Simulation summary

| compound | symmetry | system | theory | result |
|---|---|---|---|---|
| SnSiGe2 | Cm, monoclinic | (100) plane strained biaxially by -3%, remaining dimensions unchanged | DFT (PBEsol) | strain energy 24.37 meV/atom; avg. in-plane stress (+ = tension) -5.374 GPa |
| orthorhombic TiBaO3 | - | (100) in-plane biaxial strain of +1% | PET-OMAD-S (machine-learned potential) | strain energy 1.138 meV/atom; avg. in-plane stress (+ = tension) 1.421 GPa |
| Ni5Pt2IrSi8 | Pm, monoclinic | (001) plane strained biaxially by +2.4%, remaining dimensions unchanged | PET-MAD-S 1.6 (machine-learned potential) | strain energy 14.77 meV/atom; avg. in-plane stress (+ = tension) 8.852 GPa |
| Ni4B3 | C2/c | +2% biaxial strain in the (001) plane, other dimensions held | MACE-MPA-0 (machine-learned potential) | strain energy 11.14 meV/atom; avg. in-plane stress (+ = tension) 9.976 GPa |
| rock-salt NaCl | Fm-3m | +1% uniaxial strain along [001] | DFT (PBEsol) | strain energy 0.188 meV/atom; uniaxial stress (tension positive) 0.497 GPa |
| SnSb7 | R3m | +1% uniaxial strain along [11-20] | SevenNet-0 (machine-learned potential) | strain energy 0.395 meV/atom; uniaxial stress (tension positive) 0.405 GPa |
| B2 AlPt | - | (001) in-plane biaxial strain of -1.5% | MEAM (force field) | strain energy 4.486 meV/atom; avg. in-plane stress (+ = tension) -3.779 GPa |
| rock-salt PbTe | - | (001) in-plane biaxial strain of -0.5% | DFT (PBE) | strain energy 0.644 meV/atom; avg. in-plane stress (+ = tension) -0.551 GPa |
| A15 Mo3Si | Pm-3n | +1.5% shear strain between [110] and [001] | DFT (PBEsol) | strain energy 1.229 meV/atom; tangential stress 1.809 GPa |
| Sn6SSe3Te2 | C2/m, monoclinic | (001) in-plane biaxial strain of +1.2% | DFT (PBEsol) | strain energy 2.006 meV/atom; avg. in-plane stress (+ = tension) 0.981 GPa |
| TiMoCoAu | P4mm | +1.6% biaxial strain in the (001) plane, other dimensions held | PET-OMAD-S (machine-learned potential) | strain energy 10.02 meV/atom; avg. in-plane stress (+ = tension) 6.733 GPa |
| CuTaS2 | P6_3mc, hexagonal | (0001) plane strained biaxially by +3%, remaining dimensions unchanged | PET-OMAD-S (machine-learned potential) | strain energy 22.55 meV/atom; avg. in-plane stress (+ = tension) 7.235 GPa |